According to transition-state theory on r2SCAN+rVV10, the etch step (*O)Si(OH)3 + H2O(g) + H2O(g) → *OH + H2O(g) + Si(OH)4(g) (H2O breaking the last Si-O back bond, with a second H2O as the proton's relay; once the site has reacted with 2 H2O) on SiO2 (amorphous, free surface OH: 1.4 nm⁻²) (at the Si that starts bonded to O at 1.62, O at 1.62, O at 1.63 and O at 1.64 Å, whose 1.64 Å bond breaks, 1.45 nm² cell) (remark: this method missed its lab check on barriers; a higher saddle may lie on the way; one patch of a glass that a learned potential made; one site of one small amorphous model; the products lie above the transition state; the surface is metastable, as it has a lower form) has a decadic logarithm of the barrier-crossing rate constant in s⁻¹ from the adsorbed state at 25 °C of -5.1, a decadic logarithm of the barrier-crossing rate constant in s⁻¹ from the adsorbed state at 250 °C of 2.1 and a decadic logarithm of the barrier-crossing rate constant in s⁻¹ from the adsorbed state at 600 °C of 5.9.